Simulation summary

We ran MACE-MPA-0 (machine-learned potential) on Ta3Au2 (space group I4/mmm) and found that its frequency of the lowest Γ-point optical mode (negative values denote imaginary frequencies) is 74.00 cm-1.
We ran PBEsol on Cu₅GaZn₂ (space group I4/mmm, No. 139) (+1.2% [110] uniaxial strain) and found that its mean density of states in a window of roughly ±0.2 eV centred on EF is 0.281 states/eV per atom, its total energy per atom referenced to zero strain is 0.596 meV per atom and its axial stress under uniaxial loading (tensile positive) is 1.110 GPa.